First-principles data

When PdScZn (No. 63) is calculated with DFT (r2SCAN), the volume per atom is 17 A^3/atom. When Cu<sub>3</sub>LiS<sub>8</sub> (No. 12) is calculated with DFT (r2SCAN), the volume per atom is 17 A^3/atom. We ran DFT (r2SCAN) on LaMo<sub>2</sub>O<sub>8</sub>Rb (No. 126) and found that its ΔH<sub>f</sub> is -2.6 eV per atom. We ran HSE06 with spin-orbit coupling on NaLaMgWO6 (P21) and found that its HSE06 band gap including spin-orbit coupling is 4.70 eV and its offset of the smallest direct gap above the band gap from the HSE06 hybrid functional with spin-orbit interaction is 0.07 eV.